First-principles data

Q: What does DFT (PBEsol) give for Ni4SnZr(110) surface (F-43m) (treated as non-magnetic)?
A: The work function is 4.35 eV.